Relaxed structures from a DFT study of Si2Cl6 adsorbed on hydroxylated bixbyite In2O3(111), with 3.4 bridging OH per nm²

They can include metastable forms and reference structures, such as a clean host or a free molecule. Learned potentials proposed many of the starting structures, and made any amorphous part.

A slab (Cl6H12In48O78Si2), relaxed in r2SCAN+rVV10 with the first 49 atoms held:
146
Lattice="14.3236 0 0 -7.1618 12.4046 0 0 0 32" pbc="T T F"
H 4.276 0.312 5.001
H 11.913 3.546 5
H 5.291 8.563 5
H 0.086 6.326 5.257
H -1.729 9.163 5.256
H 1.632 9.319 5.257
O 4.125 0.157 5.938
O 12.12 3.493 5.937
O 5.232 8.755 5.94
O -0.043 6.332 6.211
O 1.694 9.202 6.211
O -1.659 9.272 6.21
O 3.449 5.996 6.622
O -3.696 6.417 6.621
O 0.241 12.394 6.621
O 8.838 3.029 6.812
O 5.363 3.233 6.812
O 7.277 6.14 6.812
O 10.528 0.131 6.859
O 2.008 3.218 6.858
O 8.942 9.053 6.859
In -1.904 5.331 7.169
In 3.492 8.091 7.17
In -1.595 11.385 7.169
In 3.666 1.933 7.328
In 7.031 1.986 7.265
In 10.812 2.209 7.328
In 9.084 5.096 7.264
In 5.364 5.319 7.264
In 7 8.26 7.328
In -0.003 8.269 7.389
In 1.7 5.216 7.525
In -3.497 8.32 7.525
In 1.79 11.269 7.525
In 0.347 2.245 7.673
In -5.394 10.978 7.673
In 5.04 11.583 7.672
O 1.87 0.644 7.817
O 12.826 1.298 7.816
O 6.782 10.46 7.818
O -0.257 4.351 8.133
O 3.517 10.007 8.134
O -3.268 10.448 8.133
O 5.279 0.783 8.196
O 11.002 4.181 8.196
O 5.197 7.437 8.195
O -1.653 7.294 8.305
O 1.667 7.327 8.305
O -0.021 10.185 8.306
O 7.339 2.215 9.34
O 5.437 4.946 9.316
O 8.719 5.201 9.324
O 10.542 1.853 9.546
O 3.479 2.334 9.514
O 7.446 8.217 9.513
O 1.936 4.88 9.679
O -3.907 8.273 9.682
O 1.965 11.657 9.722
O 0.285 2.014 9.846
O -5.552 11.132 9.841
O 5.258 11.643 9.849
In 2.071 0.862 10.156
In 5.448 1.274 10.212
In 12.529 1.339 10.164
In 10.5 4.044 10.217
In 5.547 7.067 10.202
In 6.888 10.179 10.162
In 0 4.133 10.298
In 7.147 4.132 10.335
In -3.577 10.324 10.308
In 3.57 10.315 10.303
In 3.809 4.209 10.444
In -2.063 7.381 10.445
In 1.773 6.917 10.458
In 8.893 6.986 10.452
In 0.27 10.481 10.47
In 8.793 1.209 10.555
O -0.306 6.238 10.77
O 1.884 9.011 10.771
O -1.604 9.513 10.782
O 5.189 9.03 10.943
O -3.22 12.37 10.938
O -1.929 3.369 10.965
O 10.83 5.93 11.119
O 3.75 6.413 11.129
O 6.961 0.077 11.201
O 5.582 3.054 11.344
O 8.855 3.347 11.394
O 6.985 6.034 11.35
O 1.654 0.933 12.262
O 12.579 0.942 12.327
O 7.169 10.472 12.29
O 3.304 4.055 12.441
O 9.01 7.501 12.445
O 0.307 3.962 12.464
O -3.891 10.185 12.469
O 3.577 10.63 12.465
O 9.273 1.066 12.647
O 1.461 6.962 12.811
O -1.87 7.57 12.823
O 0.343 10.177 12.781
In -0.375 5.994 12.953
In 2.081 9.063 12.964
In -1.798 9.642 12.969
In -1.547 2.982 13.102
In 5.353 9.387 13.112
In -3.681 12.314 13.102
In 7.158 12.383 13.188
In 3.479 6.042 13.328
In 10.626 6.334 13.311
In 5.14 3.162 13.413
In 7.241 6.314 13.422
In 0.145 12.363 13.375
In 10.852 0.034 13.532
In 1.901 2.908 13.472
In 8.685 3.021 13.482
In 8.742 9.3 13.463
O -2.073 4.931 13.7
O 6.877 2.036 13.802
O 8.913 5.079 13.812
O 3.769 8.127 13.761
O -1.806 11.559 13.787
O 5.455 5.223 13.851
O 3.644 1.8 14.027
O 6.904 8.3 14.037
O 0.106 1.925 14.282
O -5.513 11.393 14.386
O 5.477 11.367 14.374
O -4.095 8.138 14.646
O 1.879 11.731 14.634
O 11.468 1.853 14.652
O 2.236 4.759 14.688
H -0.1 1.841 15.241
H 5.569 11.384 15.337
H -5.487 11.525 15.341
H 2.345 4.763 15.643
H -4.086 8.059 15.604
H 1.851 11.954 15.573
Cl 9.087 2.789 16.02
Si 11.301 2.016 16.259
Cl -0.48 4.611 16.599
Cl 13.373 1.192 16.914
Cl 10.756 5.658 16.868
Si 11.97 4.049 17.247
Cl 10.482 0.415 17.336
Cl 12.028 3.795 19.268

A slab (Cl6H12In48O78Si2), relaxed in r2SCAN+rVV10 with the first 49 atoms held:
146
Lattice="14.3236 0 0 -7.1618 12.4046 0 0 0 32" pbc="T T F"
H 4.276 0.312 5.001
H 11.913 3.546 5
H 5.291 8.563 5
H 0.086 6.326 5.257
H -1.729 9.163 5.256
H 1.632 9.319 5.257
O 4.125 0.157 5.938
O 12.12 3.493 5.937
O 5.232 8.755 5.94
O -0.043 6.332 6.211
O 1.694 9.202 6.211
O -1.659 9.272 6.21
O 3.449 5.996 6.622
O -3.696 6.417 6.621
O 0.241 12.394 6.621
O 8.838 3.029 6.812
O 5.363 3.233 6.812
O 7.277 6.14 6.812
O 10.528 0.131 6.859
O 2.008 3.218 6.858
O 8.942 9.053 6.859
In -1.904 5.331 7.169
In 3.492 8.091 7.17
In -1.595 11.385 7.169
In 3.666 1.933 7.328
In 7.031 1.986 7.265
In 10.812 2.209 7.328
In 9.084 5.096 7.264
In 5.364 5.319 7.264
In 7 8.26 7.328
In -0.003 8.269 7.389
In 1.7 5.216 7.525
In -3.497 8.32 7.525
In 1.79 11.269 7.525
In 0.347 2.245 7.673
In -5.394 10.978 7.673
In 5.04 11.583 7.672
O 1.87 0.644 7.817
O 12.826 1.298 7.816
O 6.782 10.46 7.818
O -0.257 4.351 8.133
O 3.517 10.007 8.134
O -3.268 10.448 8.133
O 5.279 0.783 8.196
O 11.002 4.181 8.196
O 5.197 7.437 8.195
O -1.653 7.294 8.305
O 1.667 7.327 8.305
O -0.021 10.185 8.306
O 7.336 2.222 9.337
O 5.447 4.949 9.317
O 8.718 5.195 9.328
O 10.545 1.85 9.543
O 3.468 2.335 9.511
O 7.45 8.209 9.519
O 1.94 4.881 9.679
O -3.908 8.274 9.684
O 1.971 11.653 9.713
O -5.56 11.131 9.843
O 0.275 2.014 9.851
O 5.263 11.649 9.859
In 2.061 0.864 10.157
In 5.438 1.272 10.21
In 12.522 1.342 10.18
In 10.497 4.046 10.215
In 5.561 7.055 10.203
In 6.887 10.174 10.163
In 0.001 4.139 10.298
In -3.581 10.326 10.306
In 3.574 10.312 10.301
In 7.153 4.124 10.353
In 3.812 4.209 10.445
In -2.056 7.391 10.448
In 8.783 1.204 10.531
In 1.786 6.921 10.454
In 8.9 6.979 10.457
In 0.272 10.481 10.46
O -0.293 6.247 10.765
O 1.887 9.016 10.77
O -1.604 9.53 10.771
O 5.193 9.022 10.933
O -3.238 12.375 10.939
O -1.931 3.374 10.963
O 10.837 5.932 11.115
O 3.76 6.412 11.132
O 6.944 0.065 11.169
O 5.563 3.057 11.328
O 8.873 3.33 11.403
O 6.995 6.02 11.37
O 1.63 0.931 12.267
O 7.148 10.471 12.307
O 12.537 0.967 12.386
O 3.303 4.058 12.448
O 0.303 3.963 12.463
O 9.01 7.473 12.458
O -3.901 10.184 12.466
O 3.597 10.62 12.462
O 9.238 0.988 12.605
O 1.484 6.979 12.802
O -1.859 7.608 12.792
O 0.357 10.192 12.784
In -0.345 6.032 12.949
In 2.093 9.074 12.964
In -1.794 9.666 12.958
In -1.574 3.053 13.1
In 5.356 9.365 13.102
In -3.694 12.313 13.101
In 7.141 12.378 13.2
In 3.489 6.038 13.332
In -3.669 6.355 13.31
In 0.155 12.364 13.349
In 5.149 3.155 13.404
In 7.278 6.273 13.449
In 10.835 0.042 13.516
In 1.888 2.904 13.464
In 8.777 2.968 13.497
In 8.743 9.283 13.471
O 6.896 2.04 13.71
O -2.023 5.025 13.694
O 3.773 8.124 13.771
O -1.805 11.575 13.774
O 8.973 5.03 13.867
O 5.465 5.214 13.859
O 3.635 1.801 14.019
O 6.907 8.277 14.031
O 0.087 1.872 14.3
O 11.061 2.409 14.417
O -5.517 11.38 14.387
O 5.437 11.428 14.404
O -4.095 8.144 14.648
O 2.185 4.763 14.67
O 1.935 11.715 14.653
H -0.156 2.022 15.234
H -5.455 11.501 15.341
H 5.465 11.407 15.369
H 2.204 4.802 15.63
H -4.135 7.992 15.598
H 1.893 12.03 15.564
Si 11.005 2.681 16.044
Cl 8.709 2.232 16.064
Cl -1.194 3.301 16.474
Cl -2.663 6.271 16.869
Cl 11.309 0.849 17.047
Cl 8.538 5.45 17.1
Si 10.424 4.658 17.235
Cl 10.687 4.101 19.189

A slab (Cl6H12In48O78Si2), relaxed in r2SCAN+rVV10 with the first 49 atoms held:
146
Lattice="14.3236 0 0 -7.1618 12.4046 0 0 0 32" pbc="T T F"
H 4.276 0.312 5.001
H 11.913 3.546 5
H 5.291 8.563 5
H 0.086 6.326 5.257
H -1.729 9.163 5.256
H 1.632 9.319 5.257
O 4.125 0.157 5.938
O 12.12 3.493 5.937
O 5.232 8.755 5.94
O -0.043 6.332 6.211
O 1.694 9.202 6.211
O -1.659 9.272 6.21
O 3.449 5.996 6.622
O -3.696 6.417 6.621
O 0.241 12.394 6.621
O 8.838 3.029 6.812
O 5.363 3.233 6.812
O 7.277 6.14 6.812
O 10.528 0.131 6.859
O 2.008 3.218 6.858
O 8.942 9.053 6.859
In -1.904 5.331 7.169
In 3.492 8.091 7.17
In -1.595 11.385 7.169
In 3.666 1.933 7.328
In 7.031 1.986 7.265
In 10.812 2.209 7.328
In 9.084 5.096 7.264
In 5.364 5.319 7.264
In 7 8.26 7.328
In -0.003 8.269 7.389
In 1.7 5.216 7.525
In -3.497 8.32 7.525
In 1.79 11.269 7.525
In 0.347 2.245 7.673
In -5.394 10.978 7.673
In 5.04 11.583 7.672
O 1.87 0.644 7.817
O 12.826 1.298 7.816
O 6.782 10.46 7.818
O -0.257 4.351 8.133
O 3.517 10.007 8.134
O -3.268 10.448 8.133
O 5.279 0.783 8.196
O 11.002 4.181 8.196
O 5.197 7.437 8.195
O -1.653 7.294 8.305
O 1.667 7.327 8.305
O -0.021 10.185 8.306
O 5.465 4.933 9.327
O 8.724 5.169 9.342
O 7.327 2.214 9.354
O 3.492 2.36 9.52
O 7.465 8.196 9.517
O 10.527 1.828 9.572
O 1.934 4.9 9.681
O -3.905 8.258 9.68
O 1.936 11.655 9.717
O 0.295 2.031 9.836
O -5.559 11.142 9.83
O 5.268 11.651 9.829
In 2.058 0.877 10.137
In 6.893 10.179 10.149
In 5.413 1.293 10.206
In 12.542 1.344 10.156
In 10.498 4.023 10.208
In 5.581 7.065 10.205
In 0.003 4.152 10.304
In -3.581 10.322 10.292
In 3.576 10.32 10.291
In 7.165 4.109 10.375
In 3.806 4.244 10.434
In 1.784 6.961 10.467
In 8.912 6.967 10.468
In -2.057 7.38 10.453
In 0.256 10.466 10.473
In 8.752 1.168 10.584
O -0.28 6.258 10.777
O 1.889 9.046 10.814
O -1.614 9.522 10.783
O -1.925 3.386 10.938
O 5.214 9.03 10.919
O -3.27 12.388 10.91
O 10.836 5.907 11.128
O 3.763 6.435 11.099
O 6.871 0.063 11.18
O 5.613 3.035 11.412
O 8.893 3.257 11.426
O 7.009 6.008 11.378
O 1.638 1.011 12.268
O 12.669 0.951 12.292
O 7.201 10.489 12.271
O 3.28 4.129 12.431
O -3.928 10.176 12.413
O 3.656 10.718 12.384
O 0.277 3.964 12.474
O 9.029 7.463 12.477
O 9.009 0.809 12.745
O 1.488 7.04 12.831
O -1.862 7.586 12.769
O 0.317 10.191 12.808
In -0.321 6.045 12.964
In 2.134 9.187 13.049
In -1.863 9.628 12.991
In -1.649 3.061 13.098
In 5.39 9.439 13.081
In -3.741 12.346 13.053
In 0.025 0.002 13.185
In 3.473 6.125 13.307
In -3.646 6.351 13.328
In 0.039 12.262 13.345
In 5.09 3.308 13.422
In 8.753 9.304 13.442
In 10.923 0.151 13.451
In 1.877 2.949 13.459
In 9.066 3 13.498
In 7.291 6.307 13.451
O 3.83 8.171 13.706
O -1.927 11.572 13.722
O -1.985 5.05 13.774
O 8.985 5.066 13.907
O 5.437 5.325 13.873
O 3.67 1.861 13.97
O 10.95 2.241 14.027
O 7.01 2.459 14.023
O 6.933 8.318 14.024
O -5.474 11.437 14.334
O 5.572 11.454 14.345
O 0.041 1.958 14.384
O -4.006 8.21 14.615
O 2.213 4.784 14.677
H 6.978 1.974 14.873
Cl 2.61 10.967 15.16
H -0.091 1.951 15.339
H 5.52 11.314 15.297
H -5.326 11.554 15.282
O 7.198 0.266 15.444
H 2.255 4.827 15.636
H -3.892 8.244 15.569
Cl -0.602 9.685 16.078
Si -0.364 11.697 16.619
Cl -3.942 10.978 17.097
Cl 4.187 1.758 17.192
Si -2.403 12.254 17.658
Cl 0.969 11.721 18.175
Cl -2.312 12.103 19.691

A slab (Cl6H12In48O78Si2), relaxed in r2SCAN+rVV10 with the first 49 atoms held:
146
Lattice="14.3236 0 0 -7.1618 12.4046 0 0 0 32" pbc="T T F"
H 4.276 0.312 5.001
H 11.913 3.546 5
H 5.291 8.563 5
H 0.086 6.326 5.257
H -1.729 9.163 5.256
H 1.632 9.319 5.257
O 4.125 0.157 5.938
O 12.12 3.493 5.937
O 5.232 8.755 5.94
O -0.043 6.332 6.211
O 1.694 9.202 6.211
O -1.659 9.272 6.21
O 3.449 5.996 6.622
O -3.696 6.417 6.621
O 0.241 12.394 6.621
O 8.838 3.029 6.812
O 5.363 3.233 6.812
O 7.277 6.14 6.812
O 10.528 0.131 6.859
O 2.008 3.218 6.858
O 8.942 9.053 6.859
In -1.904 5.331 7.169
In 3.492 8.091 7.17
In -1.595 11.385 7.169
In 3.666 1.933 7.328
In 7.031 1.986 7.265
In 10.812 2.209 7.328
In 9.084 5.096 7.264
In 5.364 5.319 7.264
In 7 8.26 7.328
In -0.003 8.269 7.389
In 1.7 5.216 7.525
In -3.497 8.32 7.525
In 1.79 11.269 7.525
In 0.347 2.245 7.673
In -5.394 10.978 7.673
In 5.04 11.583 7.672
O 1.87 0.644 7.817
O 12.826 1.298 7.816
O 6.782 10.46 7.818
O -0.257 4.351 8.133
O 3.517 10.007 8.134
O -3.268 10.448 8.133
O 5.279 0.783 8.196
O 11.002 4.181 8.196
O 5.197 7.437 8.195
O -1.653 7.294 8.305
O 1.667 7.327 8.305
O -0.021 10.185 8.306
O 7.299 2.254 9.346
O 8.699 5.221 9.346
O 5.426 4.957 9.368
O 10.547 1.853 9.539
O 3.498 2.351 9.568
O 7.427 8.188 9.561
O 1.945 4.882 9.73
O -3.899 8.281 9.68
O 1.956 11.651 9.698
O 0.297 2.02 9.877
O -5.558 11.146 9.867
O 5.262 11.642 9.86
In 2.058 0.881 10.153
In 5.423 1.265 10.195
In 12.536 1.342 10.164
In 10.499 4.048 10.206
In 5.541 7.058 10.225
In 6.883 10.183 10.167
In -0.027 4.155 10.288
In -3.571 10.324 10.283
In 3.574 10.338 10.306
In 7.157 4.143 10.37
In 1.758 6.954 10.436
In 8.93 6.999 10.43
In -2.052 7.396 10.439
In 0.261 10.492 10.435
In 8.762 1.201 10.466
In 3.803 4.209 10.531
O -0.297 6.264 10.785
O 1.89 9.042 10.805
O -1.602 9.53 10.79
O -3.275 12.378 10.95
O -1.943 3.388 10.958
O 5.183 9.018 10.972
O 6.877 0.051 11.149
O 10.849 5.934 11.136
O 3.723 6.362 11.222
O 5.6 3.025 11.405
O 8.874 3.346 11.399
O 6.883 5.974 11.511
O 12.676 0.963 12.33
O 7.195 10.514 12.32
O 1.772 1.07 12.436
O 9.064 7.528 12.425
O 9.141 0.866 12.483
O 0.256 3.993 12.456
O -3.875 10.152 12.475
O 3.625 10.677 12.498
O 3.475 3.983 12.691
O 1.412 7.072 12.824
O -1.878 7.63 12.837
O 0.336 10.229 12.843
In -0.38 6.054 12.969
In 2.105 9.168 12.987
In -1.76 9.694 12.963
In -1.726 3.066 13.109
In 5.36 9.421 13.117
In -3.724 12.221 13.058
In 0.006 0.025 13.232
In 3.26 6.132 13.339
In -3.622 6.356 13.331
In 0.199 12.378 13.324
In 5.308 3.022 13.436
In 7.509 6.414 13.437
In 10.854 0.177 13.483
In 8.999 2.949 13.461
In 1.77 3.016 13.491
In 8.748 9.332 13.468
O -1.998 5.045 13.81
O 3.764 8.145 13.798
O -1.831 11.683 13.761
O 9.024 5.056 13.918
O 7.069 2.076 13.96
O 10.899 2.256 14.082
O 6.929 8.328 14.059
O 0.038 1.981 14.441
O -5.482 11.421 14.402
O 5.49 11.466 14.423
O 3.698 1.812 14.541
O 1.948 4.879 14.674
O -4.185 8.103 14.709
O 1.962 11.829 14.683
Cl 5.498 5.239 14.752
H -0.09 2.011 15.396
H 5.549 11.346 15.378
H -5.346 11.518 15.354
H 2.106 4.857 15.624
H 1.891 12.018 15.623
H -4.265 7.992 15.661
Si 3.914 1.636 16.124
O 5.336 2.264 16.567
Cl -3.353 12.11 16.781
Cl 8.039 3.51 16.853
Cl 2.442 2.638 17.149
Cl 7.404 0.317 17.499
Si 6.65 2.203 17.498
Cl 6.109 2.674 19.394
